{"compound": "Sr2Ir2Sn", "space_group": "C2/c", "method": "PET-OMAD-S (machine-learned potential)", "incompressibility [GPa]": 73}
{"compound": "Cd2Zn3S2Se3", "space_group": "R3m", "method": "PET-OMAD-S (machine-learned potential)", "incompressibility [GPa]": 61}